Computed values

At the r2SCAN level, ZrIrZnIn (space group F-43m) (+2% uniaxial strain along [110], other dimensions held) shows a mean density of states in a window of roughly ±0.2 eV centred on E_F of 0.201 states/eV per atom, an average Fermi velocity of 2.740 10⁵ m/s, a strain energy E_s of 4.881 meV/atom and a uniaxial normal stress (compression negative) of 4.338 GPa.